First-principles data

Within rev-vdW-DF2, the reaction ZrCl2* → ZrCl* + Cl* on Si-terminated ZrSi2(021) (axes c < a < b) (remark: the barrier may be too low, as DFT didn't follow the whole path) is found to have a Zr-Cl bond length in the transition state (breaking bond) of 3.57 Å, a ν‡ (magnitude of the imaginary frequency, fixed slab) of 43 1/cm, a net Bader charge of the adsorbate at the transition state of 0.16 e and a ΔZPE‡ (forward) of -0.01 eV.